Calculated properties

LDA predicts that the (001) face of tetragonal potassium borohydride (film thickness 13.0 Å) has a specific surface energy of 0.2 J/m2.
r2SCAN predicts that the (001) face of monoclinic LiFeSn₂O₆ (#15) (film thickness 11.0 Å) (remark: not the ground state) has a specific surface energy of 1.2 J/m2.
MACE-MPA-0 (machine-learned potential) predicts that the (112̄0) face of trigonal Pd₂Cu₇ (#162) (film thickness 6.8 Å) has a specific surface energy of 1.4 J/m2.
HSE12s gives the (100) face of tetragonal hafnium germanate (HfGeO₄) (#141) (film thickness 10.0 Å) (remark: doubtful: it includes the strain energy of another functional's geometry) a specific surface energy of 1.0 J/m2.